1. Fe₃Si₂O₈ (space group #14): r2SCANh E_form -2.3 eV atom⁻¹
2. Sr2HfO4 (space group P42/ncm): HSE06 E_form -3.3 eV atom⁻¹
3. NdFe3(BO3)4 (space group R32): r2SCAN+U E_form -2.5 eV atom⁻¹
4. InSnCl₃ (space group #148): vdW-DF-cx E_form -1.0 eV atom⁻¹
5. Co₇Ge₈WTe₈ (space group #1): r2SCAN E_form 0.0 eV atom⁻¹
6. Li₅As₄ (space group #12): r2SCAN E_form -0.6 eV atom⁻¹
7. Mn2Co3Ge (space group P-3m1): r2SCAN E_form -0.2 eV atom⁻¹
8. Ca₂PtO₄ (space group #65): r2SCAN E_form -2.2 eV atom⁻¹